crystal  space group  theory  remark  energy relative to the composition-weighted average of Y₂CSe and La₂CSe in their R-3m forms [meV per atom]
La₄Y₂C₃Se₃  C2/m  LDA  doubtful: it includes the strain energy of another functional's geometry  27.23
LaY₅C₃Se₃  Cm  HSEsol  doubtful: it includes the strain energy of another functional's geometry  18.99